First-principles data

With HISS, we obtain for a (0001) slab of intermetallic PdNi2Sn4 [R-3m] (8.9 Å thick film) a workfunction of 3.94 eV. With GGA-PBEsol, we obtain for Hf4Nb3WC6 [P1] a density of states within about 0.4 eV of the Fermi energy of 0.341 states/eV per atom and a mixing enthalpy with respect to C2/m Hf2W2C3 and C2/m Hf2Nb2C3 of -2.824 meV atom⁻¹. Calculations on NPd9Te17 [R3m] with r²SCAN yield an a of 12.01 angstrom and a c-axis length of 15.86 angstrom. Calculations on the (101) surface of HgS [P42/mnm] (14.4 Å film) with PET-OMAD-S (machine-learned potential) yield a surface formation energy of 0.16 J m-2. Calculations on RuIr3 [C2/m] with HSE yield a density of states within about 0.4 eV of the Fermi energy of 0.681 states/eV per atom. With LAK, we obtain for a 2D sheet of hafnium molybdenum oxide (HfMo2O8) [P-3m1] (2-layer stack) a calculated smallest direct gap of 3.982 eV. Calculations on Cd2HgSSe2 [I-4m2] with PET-MAD-S 1.6 (machine-learned potential) yield a G_VRH of 14.80 GPa, an aggregate Young's modulus Y (VRH) of 40.54 GPa, an elastic stiffness constant C11 of 75.82 GPa, an elastic stiffness constant C12 of 32.91 GPa, an elastic stiffness constant C13 of 46.39 GPa and an elastic stiffness constant C33 of 61.63 GPa. With r²SCAN, we obtain for a neutral missing Sc atom in intermetallic Sc2HfPt9 [P4/mmm] (simulation box of 24 atoms) a mean radial shift ⟨Δr⟩ of the defect's first neighbours (negative if inward) of -0.041 angstrom and a largest displacement of a host atom of 0.112 angstrom. With r2SCAN+rVV10, we obtain for a neutral Pd vacancy in MgScPdNi [F-43m] (32-atom cell) a density of states within about 0.4 eV of the Fermi energy of 0.588 states/eV per atom. Calculations on FeIr3 [Pm-3m] with OFR2 yield a density of states within about 0.4 eV of the Fermi energy of 1.091 states/eV per atom and a degree of spin polarisation around EF of 27.83 %. With GGA-PBEsol, we obtain for AuCuInIrSc4 [P2/m] an atomic volume of 18.3 Å³/atom. Calculations on a neutral Mn vacancy (next to 7 Co, 6 Mn and 1 Pt) in Mn6Co5Pt [Immm] (24-atom cell) with GGA-PBEsol yield a mean radial shift ⟨Δr⟩ of the defect's first neighbours (negative if inward) of -0.010 angstrom and a largest displacement of a host atom of 0.054 angstrom. Calculations on a substitutional Hg impurity at the Ag site in Ag2SiTe3 [Cm] (substitution level 1/12) with r²SCAN yield an a of 7.689 angstrom, a b-axis length of 13.14 angstrom, a c-axis length of 7.328 angstrom, a ⟨dNN⟩ (dopant site, 4-fold coordination) of 2.874 angstrom and a volume change per atom of 1.129 %. Calculations on the (100) surface of ZrPd5Ag2 [I4/mmm] (10.1 Å film) with HSE yield a density of states within about 0.2 eV of the Fermi energy of 0.185 states/eV per atom. Calculations on a neutral missing Sc atom (next to 8 Au and 6 In) in intermetallic Sc2Au3In [P-3m1] (36-atom cell, μi = μi(pure element)) with GGA-PBEsol yield an energy of formation of 2.74 eV. Calculations on GeNi5S2 [I4/mmm] with r²SCAN yield a density of states within about 0.4 eV of the Fermi energy of 0.575 states/eV per atom.